An O atom (bonded to 1 In, 1 Ga and 1 Zn at 1.82 to 2.09 Å) in amorphous In-Ga-Zn oxide (In:Ga:Zn = 2:2:1) (defect-free, quenched sample 5) was studied in r²SCAN with semicore states (remark: such values missed their lab check; a learned potential made the glass), where its nuclear quadrupole coupling constant C_Q of ¹⁷O equals 5.10 MHz.
An O atom (bonded to 2 In and 2 Zn at 1.99 to 2.31 Å) in low-density amorphous InGaZnO4 (4.75 g/cm³) (sample 3, generated by quenching, no defect introduced) was studied in r²SCAN with semicore states (remark: such values missed their lab check; a learned potential made the glass), where its nuclear quadrupole coupling constant C_Q of ¹⁷O equals 2.29 MHz.
Within LAK on r²SCAN geometries, an O atom (bonded to 2 In and 2 Zn; 3.37 Å from the defect) at an O vacancy (charge +2; the missing O was bonded to 1 Ga and 2 Zn; nearest metals Zn at 2.0 Å, Ga at 2.1 Å, Zn at 2.3 Å, In at 3.5 Å and Ga at 3.6 Å) in In-Ga-Zn oxide (amorphous, 4:2:3 metal atomic ratio) (remark: such values missed their lab check; a learned potential made the glass) is found to have a nuclear quadrupole coupling constant C_Q of ¹⁷O of -2.22 MHz.
An O atom (bonded to 1 In and 2 Ga at 1.84 to 2.29 Å) in amorphous ternary oxide containing indium and gallium in a mole ratio of 3 to 1 (sample 4, generated by quenching, no defect introduced) was studied in r²SCAN with semicore states (remark: such values missed their lab check; a learned potential made the glass), where its nuclear quadrupole coupling constant C_Q of ¹⁷O equals 5.75 MHz.
An O atom (bonded to 2 In, 1 Ga and 1 Zn at 1.86 to 2.26 Å) in In-Ga-Zn oxide (amorphous, 1:1:2 metal atomic ratio) (sample 6, generated by quenching, no defect introduced) was studied in r²SCAN (remark: such values missed their lab check; a learned potential made the glass), where its nuclear quadrupole coupling constant C_Q of ¹⁷O equals -2.42 MHz and its electric-field-gradient (EFG) asymmetry η equals 0.22.
An O atom (bonded to 2 In and 1 Zn at 1.83 to 2.17 Å) in In-Ga-Zn oxide (amorphous, 2:1:1 metal atomic ratio) (sample 1, generated by quenching, no defect introduced) was studied in HSE06 on r²SCAN geometries (remark: such values missed their lab check; a learned potential made the glass), where its nuclear quadrupole coupling constant C_Q of ¹⁷O equals 4.94 MHz.
An O atom (bonded to 1 In, 1 Ga and 1 Zn; 2.67 Å from the defect) at interstitial H (charge +1; as a hydroxyl; nearest metals Zn at 2.2 Å, Ga at 2.4 Å, In at 2.5 Å, In at 2.8 Å and In at 2.9 Å) in amorphous In-Ga-Zn oxide (In:Ga:Zn = 5:1:3) was studied in r²SCAN (remark: such values missed their lab check; a learned potential made the glass), where its nuclear quadrupole coupling constant C_Q of ¹⁷O equals 5.02 MHz and its electric-field-gradient (EFG) asymmetry η equals 0.43.
Within r²SCAN, an O atom (bonded to 2 In and 2 Ga at 1.85 to 2.36 Å) in amorphous ternary oxide containing indium and gallium in a mole ratio of 1 to 1 (sample 1, generated by quenching, no defect introduced) (remark: such values missed their lab check; a learned potential made the glass) is found to have a nuclear quadrupole coupling constant C_Q of ¹⁷O of 2.82 MHz and an electric-field-gradient (EFG) asymmetry η of 0.56.
Within r²SCAN, an O atom (bonded to 2 Ga and 2 Zn at 1.87 to 2.25 Å) in In-Ga-Zn oxide (amorphous, 1:1:4 metal atomic ratio) (sample 4, generated by quenching, no defect introduced) (remark: such values missed their lab check; a learned potential made the glass; the sign means little, as η is near 1) is found to have a nuclear quadrupole coupling constant C_Q of ¹⁷O of 2.49 MHz and an electric-field-gradient (EFG) asymmetry η of 0.91.